a bilayer of H-WSTe (S-W-Te from the bottom) sliding from AbA BaB to AbA CbC stacking (stacking order: bottom → top, anions: uppercase) was studied in LDA (remark: not checked against measurements; rough, as the gap is nearly or fully closed), where its shift in the vacuum electrostatic potential step, Δ(V_above − V_below) equals -73.1 mV, its magnitude of ΔP_2D/2 on switching (out-of-plane dipole per unit area) equals 0.323 pC/m, its interlayer slip barrier from AbA BaB stacking equals 43.67 meV per unit cell, its energy barrier per unit area for sliding out of AbA BaB stacking equals 4.631 meV/Å², its sliding barrier height (initial stacking AbA CbC) equals 1.72 meV per unit cell and its maximum lateral restoring force per unit area for interlayer sliding out of AbA BaB stacking equals 882 MPa.